Computed values

- tetragonal Pd₅InP in No. 123: r2SCAN with spin–orbit coupling (remark: The undoped crystal's own electrons and holes change the coefficient by 10 μV/K or more up to 10²¹ per cm³ at 300 K, up to 10²¹ at 600 K and up to 10²¹ at 900 K, and the second set's often at heavier doping and lower temperature too. Those values, of which some even have their sign reversed, hang on the overlap, and on giving electrons and holes the same relaxation time. r2SCAN can close a real gap) intrinsic electron or hole concentration at 300 K 1.9e+21 cm⁻³, intrinsic electron or hole concentration at 600 K 2e+21 cm⁻³, intrinsic electron or hole concentration at 900 K 2e+21 cm⁻³